## tungsten disulphide (WS2) (space group P-3m1), under 3 GPa
r2SCAN+rVV10 results
remark: doubtful: it includes the strain energy of another functional's geometry
enthalpy relative to the R3m phase: 317.2 meV per atom

## Li2MnV3O8 (space group R-3m), under 2 GPa
AM05+U results
remark: doubtful: it includes the strain energy of another functional's geometry
enthalpy relative to the R3m phase: 12.57 meV per atom